Computed values

An ultrathin sheet of Sc$_2$Se$_2$Te was studied in PBEsol, where its mean electron effective mass equals 0.64 electron masses.

ScAlO$_3$ (R3m) was studied in PBE, where its mean electron effective mass equals 1.59 electron masses.